Simulation summary

Compound, Symmetry, System, Functional, Total magnetic moment per atom [Bohr magnetons per atom]
V2Mn3Si, "R-3m, No. 166", -, PBEsol+SOC, 0.5
YVOSe2, "C2/m, No. 12", under 10 GPa, MS0, 0.4
CrSbF6, "R-3, No. 148", shear strain of +4.5% between the [1-100] and [0001] directions, DD-r2SCANH, 0.4
Mn6Zn2CN, "Fm-3m, No. 225", -, HISS, 2.3
Fe2AgAl3, "P4/mmm, No. 123", -, PBEsol+SOC, 0.1
Ba2ZnCuP2, "P-6m2, No. 187", -, vdW-DF-cx, 0.0
TaMnTe4, "P2/m, No. 10", -, LDA, 0.6
MnPdO4, "P-1, No. 2", -, optB88-vdW, 0.0